Calculated properties

* ZnO, point defect B(O), charge +3, B relaxed off the site, like an interstitial beside a vacancy: HSE06 (remark: from a small supercell, whose images affect the defect strongly) shortest B–O distance among the neighbors of B and of its initial site 1.39 angstrom, boron–oxygen separation (2nd–3rd closest O atoms neighbouring B or its initial position) 1.41 angstrom, shortest B–Zn distance among the neighbors of B and of its initial site 2.34 angstrom, interatomic distance from B to its 2nd nearest Zn among the neighbours of B and of its original site 2.73 angstrom, interatomic distance between B and the 3rd through 4th nearest of the zinc atoms neighboring it or its unrelaxed position 2.81 angstrom, 5th shortest B···Zn contact distance among Zn atoms adjacent to B or to its initial position 4.52 angstrom
* ZnInGaO₄ in R3m, point defect B(In), ordered model, charge +3, 1 unpaired electron, B relaxed off the site: PBEsol length of each of the 2 shortest B–O contacts, counting neighbors of B and of its unrelaxed position 1.49 angstrom, spring constant for stretching between boron and each of the 2 closest oxygen atoms adjacent to it or to its initial position 9.3 eV/Å², B–O distance for the 3rd nearest O atom among the neighbors of B and of its initial site 1.50 angstrom, longitudinal spring constant between boron and its 3rd nearest oxygen atom among the neighbors of its relaxed and initial positions 7.8 eV/Å², 4th shortest B···O contact distance among O atoms adjacent to B or to its initial position 1.54 angstrom, stretching constant k(B–O) for the 4th nearest O among atoms neighboring B or its starting site 6.7 eV/Å²